Simulation summary

[SevenNet-0 (machine-learned potential)] tetragonal Br3 Cl1 F4 K2 Ti2 (space group I4mm): transverse sound velocity vt of the polycrystalline aggregate = 2.489 km s⁻¹, Debye temperature from elastic constants = 289.7 K
[DFT-PBEsol] rhombohedral Hg3 Sn1 Te5 Zn1 (space group R3m) (remark: doubtful: the gap is so narrow that the bands may be crossed or inverted): calculated band-gap energy = 0.07 eV
[DFT-r2SCAN] orthorhombic Cd4 Mg1 Se1 Te4 (space group Imm2): crystal density = 5.281 g/cm^3, average nearest-neighbor distance = 2.770 Å, cell parameter a = 4.569 Å, b = 4.576 Å, unit-cell parameter c = 31.99 Å, ⟨dNN⟩ (Cd site, 4-fold coordination) = 2.814 Å
[DFT-HSE06] orthorhombic Br2 Li5 N1 (space group Immm), +3.38% shear, axes [010] and [100] (remark: without LO-TO splitting): maximum zone-center phonon frequency (no LO-TO splitting) = 657 cm-1
[MACE-MPA-0 (machine-learned potential)] cubic Nb4 P3 Rh4 Sb1 (space group P-43m): Hill shear modulus = 14.45 GPa, Young's modulus (Voigt–Reuss–Hill average) = 42.19 GPa, elastic constant C11 = 208.1 GPa, elastic constant C12 = 160.7 GPa, elastic constant C44 = 10.26 GPa, ν (Hill average) = 0.460
[MS-B86bl] monoclinic Al1 B1 In1 Sb3 (space group Cm): calculated band-gap energy = 0.00 eV
[DFT-PBEsol] monoclinic Cr1 Pt1 Rh2 (space group C2/m): mean atomic volume = 13.5 Å³ per atom
[SCAN+rVV10] In4AlN2As3 (space group R3m), on the lattice of Ga4AlN2As3: N(E) within ~0.2 eV of EF = 0.105 states/eV per atom
[DFT-HSE06] tetragonal Au1 La3 (space group P4/mmm): N(E) within ~0.2 eV of EF = 1.236 states/eV per atom, mean Fermi velocity ⟨vF⟩ = 2.916 10⁵ m/s
[DFT-HSE06] Ag2InGaTe4 (space group I-42m): mean atomic volume = 32.5 Å³ per atom
[r2SCAN+SOC] monoclinic I2 S1 Sr4 Te1 (space group P2/m): N(E) within ~0.2 eV of EF = 0.460 states/eV per atom
[TPSSh] monoclinic Ga1 In1 Lu4 N6 (space group P2/m): calculated band-gap energy = 1.72 eV